Calculated properties

crystal, symmetry, system, theory, remark, result, measured
orthorhombic Si4CGe3, "Amm2, #38", "neutral hydrogen at an interstitial site, 32-atom supercell", GFN1-xTB (tight binding), "doubtful: the average over energy may be far from the value at the Fermi level itself, and can even change the other way", density of states N(E) averaged over approximately EF ± 0.4 eV 0.173 states/eV per atom, -
Hf3TaSi8, C222, "neutral Si vacancy (next to 4 Hf, 9 Si and 1 Ta), 24-atom cell", PBE, -, density of states N(E) averaged over approximately EF ± 0.4 eV 0.365 states/eV per atom, -
HfVPd2Ni4Ge4, I4mm, -, PBE, -, density of states N(E) averaged over approximately EF ± 0.4 eV 0.839 states/eV per atom, -
tetragonal Ir-Co-Ga compound IrCo2Ga3, "P4/mmm, #123", -, r2SCAN, -, density of states N(E) averaged over approximately EF ± 0.4 eV 0.342 states/eV per atom; spin polarization ratio near the Fermi energy 23.00 %; highest spin moment of any atom 0.670 Bohr magnetons, -
B2 IrAl, Pm-3m, "neutral Al-on-Ir antisite, 32-atom cell", RPBE, doubtful, density of states N(E) averaged over approximately EF ± 0.4 eV 0.253 states/eV per atom, -
Ni5Te8, P-3m1, -, LAK, -, density of states N(E) averaged over approximately EF ± 0.4 eV 0.575 states/eV per atom, -
titanium trichloride, -, 2D slab, PBE, -, density of states N(E) averaged over approximately EF ± 0.4 eV 0.697 states/eV per atom; spin polarization ratio near the Fermi energy 96.88 %; highest spin moment of any atom 0.752 Bohr magnetons, -
TaWSe2Te2, P3m1, -, r²SCAN+D3(BJ), -, density of states N(E) averaged over approximately EF ± 0.4 eV 0.384 states/eV per atom, -
monoclinic ordered TiSi0.875Ge0.125, "P2/m, #10", "neutral silicon vacancy defect (site 1 of 5), 32-atom supercell", r2SCAN, -, density of states N(E) averaged over approximately EF ± 0.4 eV 0.613 states/eV per atom, -
tetragonal Ba2TiNbO6 (barium titanium niobium oxide), "P4/mmm, #123", -, PBEsol, -, density of states N(E) averaged over approximately EF ± 0.4 eV 0.200 states/eV per atom, -
orthorhombic HfTi2VO8 (hafnium titanium vanadium oxide), "Cmmm, #65", -, MS2, doubtful, density of states N(E) averaged over approximately EF ± 0.4 eV 0.209 states/eV per atom; spin polarization ratio near the Fermi energy 99.93 %, -
cubic Si4GeC3, "P-43m, #215", -, PBE+D3(BJ), -, density of states N(E) averaged over approximately EF ± 0.4 eV 0.122 states/eV per atom, -
hexagonal Pt2Si3 (platinum silicide), "P63/mmc, #194", "neutral antisite silicon on the platinum sublattice, 40-atom supercell", PBE, -, density of states N(E) averaged over approximately EF ± 0.4 eV 0.291 states/eV per atom, -
cubic K2WBr6 (potassium tungsten bromide), "Fm-3m, #225", -, PBEsol, doubtful, density of states N(E) averaged over approximately EF ± 0.4 eV 0.732 states/eV per atom, -
trigonal ZrTaC2 (zirconium tantalum carbide), "P-3m1, #164", "hafnium replacing zirconium (site 2 of 2), site fraction 1/9", PBEsol, -, density of states N(E) averaged over approximately EF ± 0.4 eV 0.251 states/eV per atom, -
orthorhombic CrWN2 (chromium tungsten nitride), "Pmm2, #25", -, LAK, doubtful, density of states N(E) averaged over approximately EF ± 0.4 eV 0.664 states/eV per atom, -
trigonal NbScS2Se2, "P3m1, #156", -, PBE+D3(BJ), -, density of states N(E) averaged over approximately EF ± 0.4 eV 0.700 states/eV per atom, -
orthorhombic osmium diboride, "Pmmn, #59", "carbon replacing boron, C doping level: 25%", PBEsol, -, density of states N(E) averaged over approximately EF ± 0.4 eV 0.201 states/eV per atom, -
trigonal HfTeSe, "P3m1, #156", "chlorine replacing selenium, site fraction 1/9", PBE+D3(BJ), -, density of states N(E) averaged over approximately EF ± 0.4 eV 0.250 states/eV per atom, -
hexagonal TaWS4 (tantalum tungsten sulfide), "P-6m2, #187", "antimony replacing sulfur (next to 3 W), Sb doping level: 6.25%", rev-vdW-DF2, -, density of states N(E) averaged over approximately EF ± 0.4 eV 0.520 states/eV per atom, -
orthorhombic zinc, "Cmcm, #63", -, PBEsol, -, density of states N(E) averaged over approximately EF ± 0.4 eV 0.202 states/eV per atom; directionally averaged bare plasma frequency 9.208 eV; ρ0λ averaged over transport directions 9.357 10⁻¹⁶ Ω m², Zn (P63/mmc): plasma energy = 10 eV
tetragonal Ni2CdO4 (nickel cadmium oxide), "I41/a, #88", -, r2SCAN, -, density of states N(E) averaged over approximately EF ± 0.4 eV 0.127 states/eV per atom; spin polarization ratio near the Fermi energy 99.53 %; highest spin moment of any atom 0.850 Bohr magnetons, -
trigonal TiNbAlC (titanium niobium aluminum carbide), "P-3m1, #164", "tantalum replacing niobium, site fraction 1/8", PBEsol, -, density of states N(E) averaged over approximately EF ± 0.4 eV 0.337 states/eV per atom, -
tetragonal YPt2Si2 (yttrium platinum silicide), "P4/nmm, #129", -, r2SCAN, "doubtful: the average over energy may be far from the value at the Fermi level itself, and can even change the other way", density of states N(E) averaged over approximately EF ± 0.4 eV 0.423 states/eV per atom, -